Computed values

the loss of one Cl atom from adsorbed SiCl2I2 to the Co/Si-terminated CoSi2(110) surface, leaving SiClI2* and Cl* was studied in RPBE//rev-vdW-DF2 (remark: not checked against measurements), where its reaction energy (each species adsorbed separately) equals -0.80 eV.
The reaction O-ZnCl* + H2O → O-Zn(OH)* + HCl (co-reactant's ligand exchange; following O-H* + ZnCl2 → O-ZnCl* + HCl; the grafted Zn is bonded to one O and one OH of the surface) on hydroxylated wz-ZnO(0001) at a bridging-OH density of 5.6 nm⁻² (slab area 1.08 nm² per cell) was studied in HSE06-D3(BJ)//r²SCAN+rVV10 (remark: not checked against measurements; other bonds change too; the polar slab has an unscreened field; the reference surface relaxed to a lower form; the surface rearranged as it relaxed), where its reaction energy (from the separated reactants to the separated products) equals 1.14 eV.
Within rev-vdW-DF2, CH3OH* → CH3O* + H* on Ir(100) (remark: not checked against measurements) is found to have a reaction energy (each species adsorbed separately) of -0.47 eV.
The etch step *OH + *OH → *O + H2O(g) (H2O forming from OH and a neighbouring OH; once the site has reacted with 2 HBr) on clean (001) facet of m-ZrO2 (1.07 nm^2 surface supercell) was studied in HSE06-D3(BJ)//r²SCAN+rVV10 (remark: not checked against measurements; the initial surface may have a lower form; the product is barely a minimum; the surface is metastable, as it has a lower form), where its reaction energy (to the adsorbed products, before desorption) equals 0.11 eV.
Within optB88-vdW//rev-vdW-DF2, scission of chemisorbed Ti(CH3) into adsorbed Ti and adsorbed CH3 on Si/Ti-terminated Ti5Si3(0001) (remark: this method puts whole depositions too far uphill; the program warned about an electronic state) is found to have a reaction energy (each species adsorbed separately) of -0.52 eV.
Within rev-vdW-DF2 on r²SCAN+rVV10 geometries, the reaction Si-N + HBr → Si-Br + H-N of one molecule with one Si-N bond in amorphous Si52N56H16 (a model of Si-rich SiN:H at 13 at.% H concentration) (lowest among the bonds of this kind examined) (remark: the same calculation in r2SCAN+rVV10 missed its lab check on reaction energies; the glass is a bond-switching model; the attacked bond doesn't fully break) is found to have a reaction energy (from the free gas and the empty glass, negative if favourable) of -0.68 eV.
SiIN(CH3)2* → SiN(CH3)2* + I* on the Si-terminated Mo5Si3(110) surface was studied in rev-vdW-DF2 (remark: not checked against measurements), where its reaction energy (each species adsorbed separately) equals -0.83 eV.
HCN(ads) → CN(ads) + H(ads) on Al/Cu-terminated θ-CuAl2(101) was studied in rev-vdW-DF2 (remark: not checked against measurements), where its reaction energy (each species adsorbed separately) equals 0.42 eV.
the elementary step HCHO* → CH2* + O* on CH3-covered Ru(0001) with 5.9 preadsorbed CH3 per nm² (cell cross-section 1.02 nm^2) was studied in optB88-vdW//rev-vdW-DF2 (remark: not checked against measurements), where its reaction energy (each species adsorbed separately) equals -0.87 eV.
The reaction Ge-Se + HF → Ge-F + H-Se of one molecule with one Ge-Se bond in GeSe in non-crystalline form (single typical bond, r = 2.37 Å, nearest neighbors 2 Se + 2 Ge for the attacked Ge and 2 Ge for the leaving Se, θ(Ge–Se–Ge) = 107°) was studied in r²SCAN on r²SCAN+rVV10 geometries (remark: the same calculation in r2SCAN+rVV10 missed its lab check on reaction energies; a learned potential made the glass), where its reaction energy (from the free gas and the empty glass, negative if favourable) equals 0.60 eV.
Within RPBE//rev-vdW-DF2, the loss of one H atom from adsorbed CH3CH(CH3)CH(CH3)CH3 to the Al/Ru-terminated RuAl(110) surface, leaving CH3CH(CH3)C(CH3)CH3* and H* (remark: not checked against measurements) is found to have a reaction energy (each species adsorbed separately) of 0.76 eV.
the reaction C2* → 2 C* on Ru/Si-terminated CsCl-type RuSi(110) precovered with 12.3 Si per nm² (cell cross-section 0.97 nm^2) was studied in optB88-vdW//rev-vdW-DF2 (remark: not checked against measurements; the surface itself rearranges), where its reaction energy (each species adsorbed separately) equals -0.19 eV.
Within RPBE//r²SCAN+rVV10, the ligand transfer F* + Si(CH3)3(NMe2) → NMe2* + SiF(CH3)3, which hands NMe2 to a top Sc atom (originally bonded to 5 F) on fivefold site on the (100) surface of ScF3 (1.62 nm^2 surface supercell) (remark: not checked against measurements; the product has a lower form) is found to have a reaction energy (from the separated reactants to the separated products) of 0.93 eV and a desorption energy of the gaseous product of 0.18 eV.
the reaction CH2NH* → CH2* + NH* on Al-terminated NiAl(100) was studied in optB88-vdW//rev-vdW-DF2 (remark: not checked against measurements), where its reaction energy (each species adsorbed separately) equals -0.56 eV.
Within rev-vdW-DF2, CH3O* → CH3* + O* on the Mo/Si-terminated (110) surface of tetragonal MoSi2 (remark: not checked against measurements) is found to have a reaction energy (each species adsorbed separately) of -0.79 eV.
the splitting of surface-bound N2H4 into 2 surface-bound NH2 fragments on molybdenum(321) with a pre-existing iodine coverage of 6.3 atoms per nm² (cell cross-section 1.11 nm^2) was studied in rev-vdW-DF2 (remark: not checked against measurements), where its reaction energy (each species adsorbed separately) equals -2.70 eV.
Within r²SCAN+rVV10//rev-vdW-DF2, the reaction SiBrCl2* → SiBrCl* + Cl* on Si-terminated ZrSi2(021) (axes c < a < b) (remark: not checked against measurements) is found to have a reaction energy (each species adsorbed separately) of -0.75 eV.
the reaction iPr-dad* → CH3CH(CH3)NCHCHNC(CH3)CH3* + H* on Ni(111) (iPr-dad: 1,4-diisopropyl-1,4-diazabutadiene) was studied in r²SCAN+rVV10//rev-vdW-DF2 (remark: not checked against measurements), where its reaction energy (each species adsorbed separately) equals -0.09 eV.
Within rev-vdW-DF2, the reaction MoP(PF3)4* → Mo(PF3)4* + P* on Mo/N-terminated β-Mo2N(001) (remark: this method puts whole depositions too far uphill; a pose with a barely broken bond is lower) is found to have a reaction energy (each species adsorbed separately) of -1.05 eV.
Within RPBE//rev-vdW-DF2, the reaction SiH3Cl* → SiH3* + Cl* on Si-terminated MnP-type RhSi(011) (axes b < a < c) precovered with 8.8 Cl per nm² (cell cross-section 1.58 nm^2) (remark: not checked against measurements) is found to have a reaction energy (each species adsorbed separately) of 0.91 eV.
Within rev-vdW-DF2, CHCC* → CCC* + H* on η2-CuAl(001) (Al/Cu-terminated, axis convention b < c < a) (remark: not checked against measurements) is found to have a reaction energy (each species adsorbed separately) of 1.41 eV.
The reaction La-O + H2 → La-H + H-O of one molecule with one La-O bond in LaAlO3 in non-crystalline form (single 2.79 Å bond chosen for low ETS, 6 O around the attacked La and 4 La around the leaving O, whose other bonds make 87°, 127° and 130° with this one) was studied in r²SCAN+rVV10 (remark: this method missed its lab check on reaction energies; a learned potential made the glass; other bonds change too; the search is unsure in glasses with a metal; the attacked bond doesn't fully break), where its reaction energy (from the free gas and the empty glass, negative if favourable) equals -0.02 eV.
Within RPBE//r²SCAN+rVV10, the etch step (*Ge)GeCl3 + HF(g) → *GeH + GeCl3F(g) (HF breaking the last Ge-Ge back bond; once the site has reacted with 2 Cl2) on Ge(100)-2×1 with the dangling bond of every dimer atom saturated by one Cl (supercell cross-section 1.28 nm²) (remark: not checked against measurements; includes the strain of a crowded layer; may include the relief of strain in an etched pit) is found to have a reaction energy (from the separated reactants to the separated products) of -2.70 eV.
Within RPBE//rev-vdW-DF2, the step in which adsorbed CHCCHCCHO and adsorbed O react to give adsorbed CHCCHCCO and adsorbed OH on Rh(100) (remark: not checked against measurements) is found to have a reaction energy (each species adsorbed separately) of -0.41 eV.